Q: What does DFT-LDA give for Zr3Pt4As4 [I-42m]?
A: The calculated minimum direct band gap is 0.254 eV.

Task: estimate the HSE06+D3(BJ) result for C$_{10}$H$_{10}$Cl$_{4}$N$_{2}$Pt [C2/m] (pressure: 1 GPa).
Answer: calculated minimum direct band gap 2.080 eV

Task: estimate the r2SCAN+D3(BJ) result for C14H8O2 [P21/c] (at 1 GPa).
Answer: calculated minimum direct band gap 2.220 eV

Task: estimate the LC-ωPBE result for Ca$_{2}$CdO$_{3}$ [P$\bar{3}$m1].
Answer: calculated minimum direct band gap 9.655 eV

Task: estimate the GLLB-SC result for C$_{4}$H$_{4}$O$_{2}$ [P2$_{1}$] (pressure: 0.5 GPa).
Answer: calculated minimum direct band gap 5.800 eV

Q: What does HSE06 hybrid DFT give for BaGa4O7 [Pmn21] (-0.5% biaxial strain in the (001) plane)?
A: The calculated minimum direct band gap is 4.651 eV.

Task: estimate the r2SCAN meta-GGA result for AgBGe4N4 [P-43m].
Answer: calculated minimum direct band gap 1.983 eV

Q: What does r2SCAN meta-GGA give for Sr$_{2}$CN$_{2}$H$_{2}$ [P$\bar{3}$m1]?
A: The calculated minimum direct band gap is 3.962 eV.

Q: What does HISS give for C$_{20}$H$_{16}$ [P$\bar{1}$] (pressure: 1.5 GPa)?
A: The calculated minimum direct band gap is 3.978 eV and the harmonic average of the effective mass of holes over crystal directions is 2.306 m_e.

Q: What does r2SCAN meta-GGA give for Ga$_{2}$Al$_{2}$NP$_{3}$ [P3m1]?
A: The calculated minimum direct band gap is 0.579 eV.

Q: What does HSE06 hybrid DFT give for Al$_{2}$TeO$_{6}$ [P$\bar{3}$1m] ((11$\bar{2}$0) biaxial strain, ε = -1.5%)?
A: The calculated minimum direct band gap is 3.989 eV, the harmonic average of the effective mass of holes over crystal directions is 0.981 m_e, the E(ε) − E(0) is 7.300 meV per atom and the mean in-plane stress (negative in compression) is -8.326 GPa.

Task: estimate the DD-r2SCANH result for Ge$_{2}$HfSiO$_{8}$ [Pmmm] (cell parameters taken from Ge$_{2}$TiSiO$_{8}$).
Answer: calculated minimum direct band gap 4.763 eV

Task: estimate the DFT-LDA result for Al$_{4}$PBiSb$_{2}$ [I$\bar{4}$2m].
Answer: calculated minimum direct band gap 0.566 eV

Task: estimate the DFT (PBEsol) result for Mg3ZnPb2S4Se2 [P1] (on the lattice of Mg3ZnCd2S4Se2).
Answer: calculated minimum direct band gap 2.133 eV

Q: What does HSE06 hybrid DFT give for NaSrCoH$_{6}$ [F$\bar{4}$3m]?
A: The calculated minimum direct band gap is 4.483 eV.

Task: estimate the HSE06 hybrid DFT result for Cu$_{2}$HfSe$_{3}$ [C2/m].
Answer: calculated minimum direct band gap 1.623 eV

Q: What does HSE06 hybrid DFT give for PbSe2 [Pbcn]?
A: The calculated minimum direct band gap is 0.861 eV and the median optical transition energy is 3.447 eV.

Q: What does WC give for Tl2ZnF4 [I4/mmm] (+1% biaxial strain in the (001) plane)?
A: The calculated minimum direct band gap is 3.630 eV.

Task: estimate the HSE06 hybrid DFT result for CsY$_{5}$S$_{8}$ [C2/m] (cell parameters taken from CsIn$_{5}$S$_{8}$).
Answer: calculated minimum direct band gap 2.954 eV

Task: estimate the MN15 result for Te2SeSO8 [Cm] (+1% uniaxial strain along [010]).
Answer: calculated minimum direct band gap 6.128 eV

Q: What does vdW-DF3-opt1 give for KAlSe2 [I-42d]?
A: The calculated minimum direct band gap is 2.537 eV.

Q: What does r2SCAN+D3(BJ) give for LiYO2 [P4/nmm] (on the lattice of LiBiO2)?
A: The calculated minimum direct band gap is 2.197 eV.

Q: What does rSCAN give for Ba3Ti2O7 [Imm2] (-2% biaxial strain in the (010) plane)?
A: The calculated minimum direct band gap is 2.405 eV.

Task: estimate the DD-PBE0 result for C$_{3}$H$_{7}$PO$_{2}$ [P$\bar{1}$].
Answer: calculated minimum direct band gap 7.703 eV

Task: estimate the evGW0@r2SCAN result for Zn2CdSe3 [Cmc21].
Answer: calculated minimum direct band gap 2.293 eV

Q: What does TASK give for Pb$_{3}$MgSe$_{4}$ [R$\bar{3}$m]?
A: The calculated minimum direct band gap is 1.660 eV.

Task: estimate the HSE06 hybrid DFT result for Mg$_{6}$PbO$_{8}$ [Fm$\bar{3}$m].
Answer: calculated minimum direct band gap 3.933 eV

Q: What does HSE06+D3(BJ) give for C2H6Br5SeTa [Cmc21]?
A: The calculated minimum direct band gap is 2.910 eV and the harmonic average of the effective mass of holes over crystal directions is 1.921 m_e.

Q: What does HSE06 hybrid DFT give for K2CaPbI6 [Fm-3m]?
A: The calculated minimum direct band gap is 3.889 eV and the median optical transition energy is 6.665 eV.

Q: What does HSE06 hybrid DFT give for P4SiSe8 [F-43m]?
A: The calculated minimum direct band gap is 1.567 eV.

Task: estimate the OFR2 result for C$_{8}$H$_{14}$O$_{6}$Se$_{2}$ [P$\bar{1}$] (cell parameters taken from C$_{8}$H$_{14}$O$_{6}$S$_{2}$).
Answer: calculated minimum direct band gap 4.440 eV

Q: What does r2SCAN meta-GGA give for Ca$_{4}$BiSe$_{2}$Cl [I4/mmm]?
A: The calculated minimum direct band gap is 1.521 eV.